| compound | space group | case | method | remark | result |
|---|---|---|---|---|---|
| ScHf3N2 | P-3m1 | neutral Sc-on-Hf antisite, 36-atom cell, from the pure elements | r2SCAN+D3(BJ) | doubtful: it includes the strain energy of another functional's geometry | defect formation enthalpy ΔHf -0.04 eV |
| TiMo2NbS8 | No. 44 | neutral interstitial O atom, relative to the pure elements, supercell of 24 atoms | HSE06+D3(BJ) | doubtful: it includes the strain energy of another functional's geometry | defect formation enthalpy ΔHf -0.57 eV |
| FeRhS4 | P21/c | (010) surface, 11.0 Å film | v2-sregTM | - | density of states within about 0.2 eV of the Fermi energy 0.198 states/eV per atom; spin polarisation of the electronic states near the Fermi level -14.66 %; maximum local spin moment 0.846 μB |
| Hf3NbAl2C2 | No. 156 | (11-20) surface plane, 4.8 Å thin film | r2SCAN | - | mean distance to the closest neighbouring atom 2.292 angstrom; separation of the film's two opposite outermost atomic planes 3.233 angstrom; smallest interatomic separation 2.052 angstrom |
| HfSSe | No. 12 | nanosheet, layer count 1 | LDA | - | me* 0.33 mₑ |
| Sr2ZnO3 | No. 15 | (001) surface plane, 17.7 Å thin film | r2SCAN+D3(BJ)-ATM | - | specific surface energy 1.24 J m-2 |
| In8Al | - | slab model of the (100) surface, ≈10-Å-thick layer | WC | - | computed band-gap energy 0.00 eV |
| MgLaCuGa2 | I-4m2 | - | HSE06 | - | density of states within about 0.4 eV of the Fermi energy 0.393 states/eV per atom |
| CsNa2F3 | No. 71 | (010) surface plane, 9.1 Å thin film | HSE06 | - | computed Eg^dir 6.808 eV |
| HfZrVS6 | P312 | sheet, 1 layer | PBEsol+DMFT | - | largest persistent d-electron local moment in the paramagnet 1.107 μB; highest instantaneous on-site magnetic moment of the d electrons 1.886 μB; quasiparticle mass enhancement 1/Z 2.147 |
| ordered LiBa0.5Ca0.5P | No. 164 | (11-20) surface plane, 11.0 Å thin film | PET-MAD-S 1.6+D3(BJ) (machine-learned potential) | - | specific surface energy 0.98 J m-2 |
| stannic sulfide | No. 227 | substitutional Mo on the Sn site, 1/16 substitution | PBEsol | - | net spin magnetisation per cell 2 μB; maximum local spin moment 1.127 μB |
| YZnGe | No. 194 | substitutional Ga on the Zn site, 1/12 substitution | PBEsol | - | density of states within about 0.4 eV of the Fermi energy 0.267 states/eV per atom |
| marrite (AgPbAsS3) | - | substitutional Cl on the S site (3-fold site), 1/12 substitution | HSE06 | doubtful: a missing or small moment may come from starting with too little spin, or none | computed maximum gap around the Fermi energy 0.564 eV; computed gap between the highest occupied and lowest unoccupied levels 0.000 eV; net spin magnetisation per cell 0.000 μB; maximum local spin moment 0.000 μB |
| yttrium orthotantalate | No. 31 | (100) surface plane, 7.1 Å thin film | PBEsol | - | electron affinity 2.60 eV |
| ordered MgZr0.5Ti0.5Ni2Bi2 | No. 82 | - | PBEsol | doubtful: the gap is so narrow that the bands may be inverted | me* 1.02 mₑ |